Computed values

Ge4SeS3 (P-1), Ca on Ge's site, an ordered alloy, on the 2i site with 3 S neighbours at a mean 2.44 Å | r²SCAN+rVV10 with HSE06 band edges | stable dopant charge state q (the only one): 0.00 e
cubic AlGa₃P₄ (P4̄3m), interstitial Pd atom (Pdᵢ), alloy with ordered site occupancies | DD-RSH-CAM (remark: a lower state may be missing; a further charge may be stable; this method missed its lab check) | stable dopant charge state q (the only one): 0.00 e